Computed values

- BaZr(BO3)2 (R-3c), neutral O vacancy, O-rich: DFT-r2SCAN formation energy 6.52 eV
- CdZn4Te5 (I-4), neutral Zn vacancy, Zn-rich: DFT-r2SCAN formation energy 2.61 eV
- MgGeTeO6 (P-31c), neutral O-site vacancy, in the oxygen-rich limit: DFT-r2SCAN formation energy 3.18 eV
- tetragonal lead(II) oxide, neutral O-site vacancy, in the oxygen-rich limit: r2SCAN+rVV10 formation energy 3.82 eV
- KCuTe (P4/nmm), neutral Cu-site vacancy, in the copper-rich limit: r2SCAN+rVV10 formation energy -0.44 eV
- Cu6Zn3As4S12 (P1), neutral S-site vacancy, in the sulfur-rich limit: DFT-r2SCAN formation energy 1.87 eV
- Ba2IrO4 (I4/mmm), neutral O-site vacancy, in the oxygen-rich limit: DFT-r2SCAN formation energy 3.22 eV
- Y3RhGa3 (Cmcm), neutral Ga vacancy, Ga-rich: DFT-r2SCAN formation energy 1.59 eV
- Cr2TeO6 (P4_2/mnm), neutral Cr-site vacancy, in the chromium-rich limit: r2SCAN+U formation energy 9.23 eV
- ScFe3Co8Ga4 (R-3m), neutral Co-site vacancy, in the cobalt-rich limit: DFT-r2SCAN formation energy 0.32 eV
- Ca5Ga2N4 (Cmce), neutral N-site vacancy, in the nitrogen-rich limit: DFT-r2SCAN formation energy 1.89 eV
- K5AuCl4 (C2/m), neutral Cl-site vacancy, in the chlorine-rich limit: r2SCAN+rVV10 formation energy 4.87 eV
- YCrO3 (Pnma), neutral Cr vacancy, Cr-rich: r2SCAN+U formation energy 7.13 eV
- ordered Mg0.5Hg0.5Te (I-42d), neutral Te-site vacancy, in the tellurium-rich limit: r2SCAN+rVV10 formation energy 2.13 eV
- BiTiNbO6 (Pna2_1), neutral O-site vacancy, in the oxygen-rich limit: r2SCAN+U formation energy 5.01 eV
- TaNb4C4 (I4/m), neutral C vacancy, C-rich: DFT-r2SCAN formation energy 1.35 eV